PBE+D3(BJ) gives Cs2Rb2Au7Sn2 intermetallic (space group R3m) (remark: doubtful: it includes the strain energy of another functional's geometry) a formation energy referenced to the R-3m phases of Cs4Au7Sn2 and Rb4Au7Sn2 of -8.785 meV/atom.